Calculated properties

* bare amorphous InGaZnO4, surface Zn atom (bonded to 4 O; 1.7 Å below the adsorbate-free surface's top heavy atom) beside reacted ZnMe2 (split into CH3Zn (on O) and CH3 (on In)), coverage 0.86 per nm²: PBEsol ΔSCF on r²SCAN+rVV10 geometries (remark: its lab check passed, but had no case like this; one small patch, and a learned potential made the glass; other products may be lower) core-level Zn 2p3/2 binding-energy shift (relative to the substrate's own line) 0.42 eV